When Mo₂Si (molybdenum silicide) in I4/mcm is calculated with r2SCAN, the atomic volume is 14 Å3/atom.
We ran r2SCAN on RuRh2 in I4/mmm and found that its K0 is 297 GPa.
We ran HSE06 on Cu₂CdSiSe₂S₂ in C2 and found that its theoretical minimum direct band gap is 1.91 eV.
We ran r2SCAN+rVV10 on GeNbTe6 in C2/m and found that its atomic volume is 29 Å3/atom.
When Cs₃NbCl₈ (cesium niobium chloride) in P6₃mc is calculated with HSE06, the theoretical band-gap energy is 1.9 eV.
We ran the study of a defect (r2SCAN, against HSE06's band edges) on interstitial H in Zn2SnSiP4 in I-4 and found that its E_form (mid-gap Fermi level, growth conditions favoring the defect) is 1.66 eV.
We ran HSE06 with spin-orbit coupling where it matters, averaged at 300 K, over all directions on MgCd2ZnSe4 in I-4 and found that its average hole effective mass (HSE06) is 0.84 mₑ.
When the (001) surface of ScZr2Co in Pnma (no spin) is calculated with r2SCAN, the E_vac − EF is 3.9 eV.